Simulation summary

Compound; Space group; System; Method; Remark; Result
Sc3SnGe; Pm-3m; -; AM05; -; electronic density of states near the Fermi level (within about 0.2 eV) 0.573 states/eV per atom
MgGeTe3; Pm; (001)-plane biaxial strain: +2.4%, cell clamped out of plane; rev-vdW-DF2; -; "energy relative to the unstrained structure 6.337 meV atom⁻¹; average in-plane stress (tensile positive) 1.186 GPa"
BaNdV2O5; P4/mmm; -; DFT (PBEsol); -; cell volume per atom 12 A^3/atom
PbCdS2; R-3m; on the lattice of PbCdSe2; DFT-LDA; without LO-TO splitting; highest-frequency Γ mode without LO–TO splitting 221 cm⁻¹